r²SCAN run on CrB-type YbSi (Cmcm, #63) (remark: doubtful: the average over energy may be far from the value at the Fermi level itself, and can even change the other way) finished: DOS within ~0.2 eV of EF = 3.083 states/eV per atom
r²SCAN run on L10 MnGa (P4/mmm) finished: DOS within ~0.2 eV of EF = 0.476 states/eV per atom, average electron speed at the Fermi level = 5.513 10⁵ m/s, spin polarization near the Fermi level = -22.69 %, largest atomic spin magnetic moment = 3.039 μB
r2SCAN+D4 run on AlBNSb (Pmm2, #25), pressure: 4.5 GPa (remark: doubtful: the cells may differ in a second way, such as a distortion that only some of them made, so their differences needn't come from the stated change) finished: DOS within ~0.2 eV of EF = 0.262 states/eV per atom
BLYP run on L12 AgAu3 (Pm-3m, #221), (001) plane strained biaxially by +1.5% finished: DOS within ~0.2 eV of EF = 0.299 states/eV per atom, average electron speed at the Fermi level = 10.01 10⁵ m/s, strain energy = 2.076 meV/atom, average in-plane stress (tensile positive) = 0.835 GPa
GGA-PBE run on Ba2Cu2PSb (P-6m2, #187), (0001) plane strained biaxially by +2% (remark: doubtful) finished: DOS within ~0.2 eV of EF = 0.170 states/eV per atom
GGA-PBEsol run on CoRuAl2 (Fm-3m, #225) (remark: doubtful) finished: DOS within ~0.2 eV of EF = 0.525 states/eV per atom
r²SCAN run on Pr3ZnC (Pm-3m, #221), constrained to the Pr3CdC lattice finished: DOS within ~0.2 eV of EF = 3.563 states/eV per atom, spin polarization near the Fermi level = 76.70 %, largest atomic spin magnetic moment = 2.066 μB
LAK run on PbMoO3 (Pm-3m, #221), pressure: 20 GPa finished: DOS within ~0.2 eV of EF = 0.382 states/eV per atom
r²SCAN run on Os6Al2C (P4/mmm, #123) finished: DOS within ~0.2 eV of EF = 0.895 states/eV per atom
WC run on lanthanum vanadium trioxide (LaVO3) (Pm-3m, #221) (remark: not the ground state) finished: DOS within ~0.2 eV of EF = 0.556 states/eV per atom, spin polarization near the Fermi level = 22.61 %
revPBE+D3(BJ) run on AlB2N2P (Cm, #8) finished: DOS within ~0.2 eV of EF = 0.153 states/eV per atom
DFT-LDA run on CaCu2Ge2 (I4/mmm, #139), constrained to the CeCu2Ge2 lattice finished: DOS within ~0.2 eV of EF = 0.291 states/eV per atom
GGA-PBE run on Ti2CuAl (Pmmm), +3% shear strain between [001] and [100] finished: DOS within ~0.2 eV of EF = 1.017 states/eV per atom, strain energy = 1.823 meV/atom, shear component of the stress tensor = 1.260 GPa
DFT-LDA run on hcp hafnium metal (P63/mmc, #194) finished: DOS within ~0.2 eV of EF = 0.820 states/eV per atom, average electron speed at the Fermi level = 3.834 10⁵ m/s
GGA-PBEsol run on TaAl2 (Cmmm), on the lattice of TaZn2 finished: DOS within ~0.2 eV of EF = 0.450 states/eV per atom
r2SCAN+rVV10 run on NiAuSn6Bi2 (C2, #5) finished: DOS within ~0.2 eV of EF = 0.424 states/eV per atom